- Br6 Ge1 Pb2 (space group R-3m, No. 166): HSE06 average electron effective mass 0.51 m0